Calculated properties

When Ni₄YLa₃ [Cm] is calculated with DFT-r2SCAN, the D(E) averaged from about 0.4 eV below to about 0.4 eV above E_F is 0.775 states/eV per atom, the largest normal-mode wavenumber at the simulation cell's Brillouin-zone center is 149.1 cm-1 and the enthalpy of mixing ΔH_mix from the Cmcm end members LaNi and YNi is 8.062 meV/atom. When RhMn [Pmma] is calculated with DFT-r2SCAN (remark: doubtful: it relaxed to a cell whose proportions differ from the given one's by over 8%), the D(E) averaged from about 0.4 eV below to about 0.4 eV above E_F is 0.867 states/eV per atom, the largest normal-mode wavenumber at the simulation cell's Brillouin-zone center is 251.6 cm-1 and the largest local magnetic moment (spin contribution) is 3.931 μB. In the lab, RhMn (tetragonal CuAu (L1_0) type, P4/mmm) shows an ordered moment of 2.3 μB (for Mn, 77 K, neutron diffraction). We ran rSCAN on FeTi [R-3m] and found that its D(E) averaged from about 0.4 eV below to about 0.4 eV above E_F is 0.309 states/eV per atom. We ran DFT-PBEsol on In₂RhIr [P4/mmm] and found that its D(E) averaged from about 0.4 eV below to about 0.4 eV above E_F is 0.448 states/eV per atom, its largest normal-mode wavenumber at the simulation cell's Brillouin-zone center is 208.0 cm-1 and its enthalpy of mixing ΔH_mix from the Pm3̄m end members RhIn and IrIn is -9.354 meV/atom.